DFT results

Formula & Space group & Case & Functional & Remark & Result \\
\hline
La3Co4Sn13 & Pm-3n & Al substituting for Sn (12-fold site), 1 in 26 & DFT (PBEsol) & - & DOS within ~0.4 eV of E$_F$ 0.416 states/eV per atom \\
cerium iron cobalt germanide CeFeCoGe$_2$ & I$\bar{4}$m2 & (100)-oriented surface, 6.0-Å-thick slab & DFT (PBE) & doubtful & DOS within ~0.2 eV of E$_F$ 1.274 states/eV per atom \\
zirconium molybdenum carbide Zr$_4$MoC$_5$ & R$\bar{3}$m & - & DFT (PBEsol) & - & DOS within ~0.4 eV of E$_F$ 0.261 states/eV per atom \\
HfGeSi$_4$N$_8$ & Pm & - & DFT (PBEsol) & - & unit cell dimension a 7.856 Å; unit cell dimension b 3.009 Å; cell parameter along the c axis 7.879 Å \\